Computed values

crystal	symmetry	functional	unscreened free-electron (Drude) plasma energy [eV]	smallest principal Drude plasma energy ħω_p [eV]	energy of the lowest-lying plasmon [eV]	LSPR quality factor −ε′/ε″ (λ = 633 nm)	absorptance averaged over the solar spectrum in the opaque limit [%]	light transmittance τv of a 10 nm layer [%]
Li4AgGe	Cmcm	DFT-r2SCAN	4.40	3.36	11.22	0.39	42	33